Calculated properties

Crystal & Case & Theory & Remark & Result \\
\hline
α-cristobalite SiO2(101) with 4.9 single silanols per nm² & reaction W(CO)6 → W(CO)5* + CO (neutral ligand's displacement), 1.63 nm² cell & transition-state theory on RPBE//r2SCAN+rVV10 & not checked against measurements & log₁₀ of the rate of crossing the barrier from the gas, per free site, in s⁻¹, at p = 1 Torr and T = 100 °C -22.9; log₁₀ of the rate of crossing the barrier from the gas, per free site, in s⁻¹, at p = 1 Torr and T = 200 °C -17.9; log₁₀ of the rate of crossing the barrier from the gas, per free site, in s⁻¹, at p = 1 Torr and T = 300 °C -14.6; log₁₀ of the rate of crossing the barrier from the gas, per free site, in s⁻¹, at p = 1 Torr and T = 400 °C -12.2 \\
H-covered Si(111) & reaction SiCl2(g) + H* → SiHCl2* (insertion in a surface bond) at a surface Si atom, 1.15 nm² cell & transition-state theory on RPBE//r2SCAN+rVV10 & not checked against measurements & log₁₀ of the rate of crossing the barrier from the gas, per free site, in s⁻¹, at p = 1 Torr and T = 400 °C -4.5; log₁₀ of the rate of crossing the barrier from the gas, per free site, in s⁻¹, at p = 1 Torr and T = 600 °C -3.1; log₁₀ of the rate of crossing the barrier from the gas, per free site, in s⁻¹, at p = 1 Torr and T = 800 °C -2.2; log₁₀ of the rate of crossing the barrier from the gas, per free site, in s⁻¹, at p = 1 Torr and T = 1000 °C -1.5 \\